Calculated properties

Formula & Space group & System & Method & Remark & Result \\
\hline
RhCaP & I4_1md, #109 & - & r2SCAN+rVV10 & - & density of states within about 0.2 eV of the Fermi level 0.432 states/eV per atom \\
CrMoV2 & F-43m, #216 & +1.5% equibiaxial strain in (001) & HSE12s & - & density of states within about 0.2 eV of the Fermi level 0.788 states/eV per atom; mean Fermi velocity 5.286 10⁵ m/s; energy relative to the unstrained cell 6.119 meV/atom; mean in-plane stress, positive in tension 5.320 GPa \\
MoHf2 & I4/mmm, #139 & at the lattice parameters of Nb2Mo & DFT (PBEsol) & - & density of states within about 0.2 eV of the Fermi level 1.328 states/eV per atom; mean Fermi velocity 3.773 10⁵ m/s; Drude plasma energy (mean over directions) 6.092 eV; Drude plasma energy (in the basal plane) 6.558 eV; Drude plasma energy (along c) 5.034 eV; resistivity times mean free path, ρλ (mean over directions) 6.120 10⁻¹⁶ Ω m² \\
NiCo3Rh2Ti2 & Fmmm, #69 & - & HISS & - & density of states within about 0.2 eV of the Fermi level 0.253 states/eV per atom \\
InZnY2 & Amm2, #38 & - & HSE12 & - & density of states within about 0.2 eV of the Fermi level 0.481 states/eV per atom; mean Fermi velocity 4.549 10⁵ m/s \\
Al3CuNi2 & Cmmm, #65 & - & HSE06 hybrid DFT & - & density of states within about 0.2 eV of the Fermi level 0.209 states/eV per atom; shear modulus (Hill average) 75.71 GPa; Young's modulus (Hill average) 195.2 GPa; Poisson's ratio (Hill average) 0.289; longitudinal speed of sound in a polycrystal 6.549 km/s; transverse speed of sound in a polycrystal 3.568 km/s \\
GaSr2O4 & I4/mmm, #139 & at the lattice parameters of Sr2AlO4 & HSE12s & doubtful: the average over energy may be far from the value at the Fermi level itself, and can even change the other way & density of states within about 0.2 eV of the Fermi level 0.893 states/eV per atom \\
CuHfSc2 & P4/mmm, #123 & - & vdW-DF-cx & - & density of states within about 0.2 eV of the Fermi level 1.030 states/eV per atom; mean Fermi velocity 2.759 10⁵ m/s \\